First-principles data

Calculations on NaRaRhF6 in P312 with HSE06 yield a calculated VBM–CBM gap of 4.66 eV. Calculations on orthorhombic Y2Fe2Ir3B4 in Fmmm, orthorhombic with r2SCAN yield a resistivity × MFP, worst axis of 34.2 ×10⁻¹⁶ Ω m².